Simulation summary

Q: What does PBEsol give for Cd1 Ge3 Mg2 O6 [Cm] (pressure: 3 GPa)?
A: The longest distance from Ge to its first shell of neighbours is 2.132 Å and the change in volume is -6.847 %.

Q: What does r2SCAN give for Pb3 Si5 [Pmm2] (+1% uniaxial deformation along [100], cell otherwise fixed)?
A: The density of states within about 0.2 eV of the Fermi level is 0.197 states/eV per atom, the energy relative to the unstrained cell is 0.772 meV/atom and the uniaxial stress, positive in tension is 0.967 GPa.

Task: estimate the PET-OMat-S (machine-learned potential) result for TiTaRuAl [Pmmm].
Answer: volume 15.6 Å³/atom

Task: estimate the revPBE result for Se5 Te1 Zn6 [P3m1] (remark: doubtful: it includes the strain energy of another functional's geometry).
Answer: formation energy -0.64 eV/atom

Task: estimate the PBE+D3(BJ) result for O4 V1 Zr1 [P-3m1].
Answer: density of states within about 0.2 eV of the Fermi level 0.448 states/eV per atom, spin polarisation near the Fermi level 100 % and largest spin moment on one atom 1.099 μB

Task: estimate the rev-vdW-DF2 result for Bi2 S3 [R-3m] (ε_biax = -1.5% in the (0001) plane).
Answer: lowest optical phonon at the zone centre (negative if imaginary) 42.94 cm⁻¹

Task: estimate the PBE+D3(BJ) result for a 2D form of Sb2 Te3 (-3% in-plane biaxial strain).
Answer: energy relative to the unstrained cell 15.02 meV/atom and mean in-plane stress, positive in tension -2.704 N/m

Q: What does PBE+D3(BJ) give for Se8 Ta3 V1 [P3m1]?
A: The formation energy is -0.77 eV/atom.

Task: estimate the LDA result for Al1 B2 N3 [R32] (pressure: 1 GPa).
Answer: calculated smallest direct gap 2.094 eV

Q: What does PBEsol give for CdV2O6 [Fm-3m] (at 15 GPa) (remark: doubtful: the gap is so narrow that the bands may be crossed or inverted)?
A: The calculated smallest direct gap is 0.067 eV.

Q: What does LDA give for Al3PSb2 [I-4m2]?
A: The formation energy is -0.24 eV/atom.

Task: estimate the PBE result for Sb1 Se5 Ta1 [I4mm].
Answer: formation energy 0.01 eV/atom

Q: What does vdW-DF give for ZnTaO3 [Pm-3m]?
A: The volume is 12.9 Å³/atom.

Task: estimate the PBEsol result for Cr1 Ta2 Ti1 W2 [C2/m] (uniaxial strain ε = +1.2% along [100]).
Answer: volume 16.0 Å³/atom

Task: estimate the MACE-MPA-0 (machine-learned potential) result for Cd1 Pb1 Se1 Te1 [P3m1].
Answer: lowest optical phonon at the zone centre (negative if imaginary) 15.67 cm⁻¹

Q: What does PBE+D3(BJ) give for ordered W0.5Mo0.5O2 [Cm] (pressure: 4.5 GPa)?
A: The static dielectric constant is 11.5.